First-principles data

rearranged form of amorphous HfO2 with F, then modified (O replaced by 2 F: 1.7 per nm²), recoil ejection of HfF from the surface, HfF kicked collectively along the outward normal, 5 Hf–O + 2 Hf–F bonds to the surface, Hf depth 3.35 Å below the top atom, cell area 1.19 nm², 0 K by HSE06 on r²SCAN geometries (remark: not checked against measurements; a learned potential made the glass) -> neutral HfF removal energy at frozen geometry 20.47 eV